Relaxed structures from a DFT study of InAs (F-43m); under a constant hydrostatic tension of 2 GPa, in shear on (111) along [11-2]

They can include metastable forms, forms that only their symmetry keeps from distorting, and reference structures, such as a clean host or a free molecule. Many lattices were held, and may come from another functional.

The crystal (InAs), relaxed in r2SCAN with the lattice free, under a hydrostatic tension of 2 GPa:
{"group": "F-43m", "cell": {"a": 6.188}, "sites": [["As", "4c", 0.25, 0.25, 0.25], ["In", "4a", 0, 0, 0]]}

The crystal (InAs), relaxed in r2SCAN with its shear strain held at 1.4% and its other strains free, under a hydrostatic tension of 2 GPa:
{"group": "Cm", "cell": {"a": 7.544, "b": 4.384, "c": 4.402, "beta": 125.54}, "sites": [["As", "2a", 0.2503, 0.5, 0.2506], ["In", "2a", 0.4997, 0.5, 0.9994]]}

The crystal (InAs), relaxed in r2SCAN with its shear strain held at 3.5% and its other strains free, under a hydrostatic tension of 2 GPa:
{"group": "Cm", "cell": {"a": 7.497, "b": 4.396, "c": 4.442, "beta": 126.01}, "sites": [["As", "2a", 0.2508, 0.5, 0.2513], ["In", "2a", 0.4992, 0.5, 0.9987]]}

The crystal (InAs), relaxed in r2SCAN with its shear strain held at 7% and its other strains free, under a hydrostatic tension of 2 GPa:
{"group": "Cm", "cell": {"a": 7.421, "b": 4.42, "c": 4.507, "beta": 126.84}, "sites": [["As", "2a", 0.2515, 0.5, 0.2524], ["In", "2a", 0.4985, 0.5, 0.9976]]}

The crystal (InAs), relaxed in r2SCAN with its shear strain held at 10.5% and its other strains free, under a hydrostatic tension of 2 GPa:
{"group": "Cm", "cell": {"a": 7.354, "b": 4.444, "c": 4.574, "beta": 127.78}, "sites": [["As", "2a", 0.2523, 0.5, 0.2534], ["In", "2a", 0.4977, 0.5, 0.9966]]}

The crystal (InAs), relaxed in r2SCAN with its shear strain held at 14% and its other strains free, under a hydrostatic tension of 2 GPa:
{"group": "Cm", "cell": {"a": 7.295, "b": 4.467, "c": 4.641, "beta": 128.81}, "sites": [["As", "2a", 0.2532, 0.5, 0.2541], ["In", "2a", 0.4968, 0.5, 0.9959]]}

The crystal (InAs), relaxed in r2SCAN with its shear strain held at 17.5% and its other strains free, under a hydrostatic tension of 2 GPa:
{"group": "Cm", "cell": {"a": 7.241, "b": 4.492, "c": 4.707, "beta": 129.88}, "sites": [["As", "2a", 0.2541, 0.5, 0.255], ["In", "2a", 0.4959, 0.5, 0.995]]}

The crystal (InAs), relaxed in r2SCAN with its shear strain held at 21% and its other strains free, under a hydrostatic tension of 2 GPa:
{"group": "Cm", "cell": {"a": 7.193, "b": 4.514, "c": 4.773, "beta": 130.99}, "sites": [["As", "2a", 0.2551, 0.5, 0.2559], ["In", "2a", 0.4949, 0.5, 0.9941]]}

The crystal (InAs), relaxed in r2SCAN with its shear strain held at 24.5% and its other strains free, under a hydrostatic tension of 2 GPa:
{"group": "Cm", "cell": {"a": 7.151, "b": 4.537, "c": 4.839, "beta": 132.14}, "sites": [["As", "2a", 0.2563, 0.5, 0.2569], ["In", "2a", 0.4937, 0.5, 0.9931]]}

The crystal (InAs), relaxed in r2SCAN with its shear strain held at 28% and its other strains free, under a hydrostatic tension of 2 GPa:
{"group": "Cm", "cell": {"a": 7.112, "b": 4.557, "c": 4.904, "beta": 133.31}, "sites": [["As", "2a", 0.2576, 0.5, 0.258], ["In", "2a", 0.4924, 0.5, 0.992]]}

The crystal (InAs), relaxed in r2SCAN with its shear strain held at 31.5% and its other strains free, under a hydrostatic tension of 2 GPa:
{"group": "Cm", "cell": {"a": 7.084, "b": 4.573, "c": 4.972, "beta": 134.49}, "sites": [["As", "2a", 0.2594, 0.5, 0.2596], ["In", "2a", 0.4906, 0.5, 0.9904]]}

The crystal (InAs), relaxed in r2SCAN with its shear strain held at 35% and its other strains free, under a hydrostatic tension of 2 GPa:
{"group": "Cm", "cell": {"a": 7.045, "b": 4.584, "c": 4.934, "beta": 134.31}, "sites": [["As", "2a", 0.4998, 0, 0.7381], ["In", "2a", 0.0002, 0, 0.0119]]}

The crystal (InAs), relaxed in r2SCAN with its shear strain held at 42% and its other strains free, under a hydrostatic tension of 2 GPa:
{"group": "Cm", "cell": {"a": 6.947, "b": 4.594, "c": 4.696, "beta": 131.81}, "sites": [["As", "2a", 0.4992, 0, 0.7314], ["In", "2a", 0.0008, 0, 0.0186]]}

The crystal (InAs), relaxed in r2SCAN with its shear strain held at 45.5% and its other strains free, under a hydrostatic tension of 2 GPa:
{"group": "Cm", "cell": {"a": 6.907, "b": 4.586, "c": 4.583, "beta": 130.54}, "sites": [["As", "2a", 0.4988, 0, 0.7265], ["In", "2a", 0.0012, 0, 0.0235]]}

The crystal (InAs), relaxed in r2SCAN with its shear strain held at 49% and its other strains free, under a hydrostatic tension of 2 GPa:
{"group": "Cm", "cell": {"a": 6.873, "b": 4.568, "c": 4.476, "beta": 129.25}, "sites": [["As", "2a", 0.4983, 0, 0.7205], ["In", "2a", 0.0017, 0, 0.0295]]}

The crystal (InAs), relaxed in r2SCAN with its shear strain held at 38.5% and its other strains free, under a hydrostatic tension of 2 GPa:
{"group": "Cm", "cell": {"a": 6.994, "b": 4.593, "c": 4.812, "beta": 133.08}, "sites": [["As", "2a", 0.4995, 0, 0.7353], ["In", "2a", 0.0005, 0, 0.0147]]}

The crystal (InAs), relaxed in PBEsol with the lattice free, under a hydrostatic tension of 2 GPa:
{"group": "F-43m", "cell": {"a": 6.167}, "sites": [["As", "4d", 0.25, 0.25, 0.75], ["In", "4a", 0, 0, 0]]}

The crystal (InAs), relaxed in PBEsol with its shear strain held at 1.4% and its other strains free, under a hydrostatic tension of 2 GPa:
{"group": "Cm", "cell": {"a": 7.519, "b": 4.369, "c": 4.387, "beta": 125.54}, "sites": [["As", "2a", 0.2503, 0.5, 0.2506], ["In", "2a", 0.4997, 0.5, 0.9994]]}

The crystal (InAs), relaxed in PBEsol with its shear strain held at 3.5% and its other strains free, under a hydrostatic tension of 2 GPa:
{"group": "Cm", "cell": {"a": 7.47, "b": 4.382, "c": 4.426, "beta": 125.97}, "sites": [["As", "2a", 0.2507, 0.5, 0.2514], ["In", "2a", 0.4993, 0.5, 0.9986]]}

The crystal (InAs), relaxed in PBEsol with its shear strain held at 7% and its other strains free, under a hydrostatic tension of 2 GPa:
{"group": "Cm", "cell": {"a": 7.395, "b": 4.406, "c": 4.492, "beta": 126.84}, "sites": [["As", "2a", 0.2515, 0.5, 0.2525], ["In", "2a", 0.4985, 0.5, 0.9975]]}

The crystal (InAs), relaxed in PBEsol with its shear strain held at 10.5% and its other strains free, under a hydrostatic tension of 2 GPa:
{"group": "Cm", "cell": {"a": 7.328, "b": 4.43, "c": 4.558, "beta": 127.78}, "sites": [["As", "2a", 0.2523, 0.5, 0.2535], ["In", "2a", 0.4977, 0.5, 0.9965]]}

The crystal (InAs), relaxed in PBEsol with its shear strain held at 14% and its other strains free, under a hydrostatic tension of 2 GPa:
{"group": "Cm", "cell": {"a": 7.267, "b": 4.454, "c": 4.624, "beta": 128.79}, "sites": [["As", "2a", 0.2532, 0.5, 0.2544], ["In", "2a", 0.4968, 0.5, 0.9956]]}

The crystal (InAs), relaxed in PBEsol with its shear strain held at 17.5% and its other strains free, under a hydrostatic tension of 2 GPa:
{"group": "Cm", "cell": {"a": 7.212, "b": 4.478, "c": 4.689, "beta": 129.87}, "sites": [["As", "2a", 0.2542, 0.5, 0.2553], ["In", "2a", 0.4958, 0.5, 0.9947]]}

The crystal (InAs), relaxed in PBEsol with its shear strain held at 21% and its other strains free, under a hydrostatic tension of 2 GPa:
{"group": "Cm", "cell": {"a": 7.162, "b": 4.503, "c": 4.754, "beta": 130.98}, "sites": [["As", "2a", 0.2553, 0.5, 0.2562], ["In", "2a", 0.4947, 0.5, 0.9938]]}

The crystal (InAs), relaxed in PBEsol with its shear strain held at 24.5% and its other strains free, under a hydrostatic tension of 2 GPa:
{"group": "Cm", "cell": {"a": 7.119, "b": 4.525, "c": 4.819, "beta": 132.13}, "sites": [["As", "2a", 0.2566, 0.5, 0.2573], ["In", "2a", 0.4934, 0.5, 0.9927]]}

The crystal (InAs), relaxed in PBEsol with its shear strain held at 28% and its other strains free, under a hydrostatic tension of 2 GPa:
{"group": "Cm", "cell": {"a": 7.079, "b": 4.544, "c": 4.883, "beta": 133.31}, "sites": [["As", "2a", 0.2582, 0.5, 0.2586], ["In", "2a", 0.4918, 0.5, 0.9914]]}

The crystal (InAs), relaxed in PBEsol with its shear strain held at 31.5% and its other strains free, under a hydrostatic tension of 2 GPa:
{"group": "Cm", "cell": {"a": 7.046, "b": 4.562, "c": 4.947, "beta": 134.51}, "sites": [["As", "2a", 0.26, 0.5, 0.2602], ["In", "2a", 0.49, 0.5, 0.9898]]}

The crystal (InAs), relaxed in PBEsol with its shear strain held at 38.5% and its other strains free, under a hydrostatic tension of 2 GPa:
{"group": "Cm", "cell": {"a": 6.946, "b": 4.579, "c": 4.777, "beta": 133.03}, "sites": [["As", "2a", 0.4994, 0, 0.7335], ["In", "2a", 0.0006, 0, 0.0165]]}

The crystal (InAs), relaxed in PBEsol with its shear strain held at 35% and its other strains free, under a hydrostatic tension of 2 GPa:
{"group": "Cm", "cell": {"a": 7.003, "b": 4.573, "c": 4.901, "beta": 134.29}, "sites": [["As", "2a", 0.4998, 0, 0.7372], ["In", "2a", 0.0002, 0, 0.0128]]}

The crystal (InAs), relaxed in RPBE with the lattice free, under a hydrostatic tension of 2 GPa:
{"group": "F-43m", "cell": {"a": 6.365}, "sites": [["As", "4c", 0.25, 0.25, 0.25], ["In", "4a", 0, 0, 0]]}

The crystal (InAs), relaxed in RPBE with its shear strain held at 1.4% and its other strains free, under a hydrostatic tension of 2 GPa:
{"group": "Cm", "cell": {"a": 7.761, "b": 4.508, "c": 4.528, "beta": 125.51}, "sites": [["As", "2a", 0.2504, 0.5, 0.2507], ["In", "2a", 0.4996, 0.5, 0.9993]]}

The crystal (InAs), relaxed in RPBE with its shear strain held at 3.5% and its other strains free, under a hydrostatic tension of 2 GPa:
{"group": "Cm", "cell": {"a": 7.712, "b": 4.522, "c": 4.57, "beta": 125.97}, "sites": [["As", "2a", 0.2506, 0.5, 0.2512], ["In", "2a", 0.4994, 0.5, 0.9988]]}

The crystal (InAs), relaxed in RPBE with its shear strain held at 7% and its other strains free, under a hydrostatic tension of 2 GPa:
{"group": "Cm", "cell": {"a": 7.635, "b": 4.543, "c": 4.639, "beta": 126.8}, "sites": [["As", "2a", 0.2513, 0.5, 0.2521], ["In", "2a", 0.4987, 0.5, 0.9979]]}

The crystal (InAs), relaxed in RPBE with its shear strain held at 10.5% and its other strains free, under a hydrostatic tension of 2 GPa:
{"group": "Cm", "cell": {"a": 7.568, "b": 4.564, "c": 4.709, "beta": 127.71}, "sites": [["As", "2a", 0.252, 0.5, 0.253], ["In", "2a", 0.498, 0.5, 0.997]]}

The crystal (InAs), relaxed in RPBE with its shear strain held at 14% and its other strains free, under a hydrostatic tension of 2 GPa:
{"group": "Cm", "cell": {"a": 7.511, "b": 4.585, "c": 4.78, "beta": 128.74}, "sites": [["As", "2a", 0.2529, 0.5, 0.2538], ["In", "2a", 0.4971, 0.5, 0.9962]]}

The crystal (InAs), relaxed in RPBE with its shear strain held at 17.5% and its other strains free, under a hydrostatic tension of 2 GPa:
{"group": "Cm", "cell": {"a": 7.46, "b": 4.609, "c": 4.851, "beta": 129.8}, "sites": [["As", "2a", 0.2537, 0.5, 0.2544], ["In", "2a", 0.4963, 0.5, 0.9956]]}

The crystal (InAs), relaxed in RPBE with its shear strain held at 21% and its other strains free, under a hydrostatic tension of 2 GPa:
{"group": "Cm", "cell": {"a": 7.417, "b": 4.629, "c": 4.923, "beta": 130.9}, "sites": [["As", "2a", 0.2547, 0.5, 0.2554], ["In", "2a", 0.4953, 0.5, 0.9946]]}

The crystal (InAs), relaxed in RPBE with its shear strain held at 24.5% and its other strains free, under a hydrostatic tension of 2 GPa:
{"group": "Cm", "cell": {"a": 7.376, "b": 4.649, "c": 4.993, "beta": 132.05}, "sites": [["As", "2a", 0.2558, 0.5, 0.2563], ["In", "2a", 0.4942, 0.5, 0.9937]]}

The crystal (InAs), relaxed in RPBE with its shear strain held at 28% and its other strains free, under a hydrostatic tension of 2 GPa:
{"group": "Cm", "cell": {"a": 7.346, "b": 4.666, "c": 5.064, "beta": 133.24}, "sites": [["As", "2a", 0.2572, 0.5, 0.2575], ["In", "2a", 0.4928, 0.5, 0.9925]]}

The crystal (InAs), relaxed in RPBE with its shear strain held at 31.5% and its other strains free, under a hydrostatic tension of 2 GPa:
{"group": "Cm", "cell": {"a": 7.322, "b": 4.683, "c": 5.136, "beta": 134.44}, "sites": [["As", "2a", 0.2589, 0.5, 0.2589], ["In", "2a", 0.4911, 0.5, 0.9911]]}

The crystal (InAs), relaxed in RPBE with its shear strain held at 35% and its other strains free, under a hydrostatic tension of 2 GPa:
{"group": "Cm", "cell": {"a": 7.283, "b": 4.696, "c": 5.105, "beta": 134.36}, "sites": [["As", "2a", 0.4999, 0, 0.7392], ["In", "2a", 0.0001, 0, 0.0108]]}

The crystal (InAs), relaxed in RPBE with its shear strain held at 38.5% and its other strains free, under a hydrostatic tension of 2 GPa:
{"group": "Cm", "cell": {"a": 7.233, "b": 4.703, "c": 4.986, "beta": 133.11}, "sites": [["As", "2a", 0.4996, 0, 0.7366], ["In", "2a", 0.0004, 0, 0.0134]]}

The crystal (InAs), relaxed in RPBE with its shear strain held at 45.5% and its other strains free, under a hydrostatic tension of 2 GPa:
{"group": "Cm", "cell": {"a": 7.132, "b": 4.697, "c": 4.748, "beta": 130.48}, "sites": [["As", "2a", 0.4989, 0, 0.7285], ["In", "2a", 0.0011, 0, 0.0215]]}

The crystal (InAs), relaxed in RPBE with its shear strain held at 49% and its other strains free, under a hydrostatic tension of 2 GPa:
{"group": "Cm", "cell": {"a": 7.089, "b": 4.682, "c": 4.633, "beta": 129.15}, "sites": [["As", "2a", 0.4983, 0, 0.7227], ["In", "2a", 0.0017, 0, 0.0273]]}

The crystal (InAs), relaxed in RPBE with its shear strain held at 42% and its other strains free, under a hydrostatic tension of 2 GPa:
{"group": "Cm", "cell": {"a": 7.184, "b": 4.703, "c": 4.867, "beta": 131.83}, "sites": [["As", "2a", 0.4993, 0, 0.7329], ["In", "2a", 0.0007, 0, 0.0171]]}
